Calculated properties

[MS1] PtSnSe4 [P-3m1]: calculated electronic gap between occupied and empty levels = 0.000 eV
[HSE] InAl5P3Sb3 [P3m1], Cd substituting for In, 1 in 4: calculated electronic gap between occupied and empty levels = 0.000 eV
[OFR2] CdHg5Te6 [P3m1]: calculated electronic gap between occupied and empty levels = 0.000 eV
[HSE] CoTeS, P substitutional on S (PS) in a sheet, 1 in 12: calculated electronic gap between occupied and empty levels = 0.000 eV
[HSEsol] AlGa6N3P4 [R3m], neutral N-on-P antisite (NP) (site 2 of 4), 56-atom cell: calculated electronic gap between occupied and empty levels = 0.000 eV
[LDA] In7GaSe5S3 [P3m1], Sb substituting for S (site 3 of 3), 1 in 12: calculated electronic gap between occupied and empty levels = 0.000 eV
[MS-PBEl] β-lead dioxide, Ga substitutional on Pb (GaPb), 1 in 8: calculated electronic gap between occupied and empty levels = 0.000 eV
[LDA] Sn2Ca6O [Fm-3m]: calculated electronic gap between occupied and empty levels = 0.135 eV